Li4BH4Cl3 (No. 9) was studied in r²SCAN, where its ΔE vs. competing phases equals 9 meV atom⁻¹.
Within HSE06, CaCl2 (calcium chloride) (No. 87) is found to have an enthalpy of formation of -2.57 eV per atom. Experiment gives CaCl2 (Pnnm) a formation enthalpy of -795 kJ/mol (standard enthalpy, from Born-Haber cycle data).